Compound, Case, Functional, Result
"layered hexagonal phase of GaN with titanium on 12.5% of the cation sites and a compensating cation-vacancy concentration of 4.17% of those sites, constrained to stay flat", "stress-free, one quasi-random Ga40Ti6N48 cell", r2SCAN+rVV10, volume per cation site 22.04 Å³; c/a ratio 1.387
"indium and tantalum co-doped tetragonal-phase HfO₂ (P42/nmc), at 6.25% and 6.25% of cation sites, respectively", "stress-free, one quasi-random Hf28In2Ta2O64 cell", r2SCAN+rVV10, volume per cation site 33.24 Å³
"O-deficient, La-doped monoclinic Hf₀.₅Zr₀.₅O₂ (P21/c), 6.25% of cation sites holding La and 1.56% of O sites empty for charge neutrality", "clamped to the polar phase's (001) plane at +1% biaxial strain, in its own lowest orientation, one quasi-random Hf15Zr15La2O63 cell", r2SCAN+rVV10, volume per cation site 35.35 Å³; mean in-plane stress (positive if tensile) 3.1 GPa
B1-phase GaN with Ca occupying 12.5% and Ti occupying 12.5% of cation sites, "stress-free, one quasi-random Ga36Ca6Ti6N48 cell", r2SCAN+rVV10, volume per cation site 21.31 Å³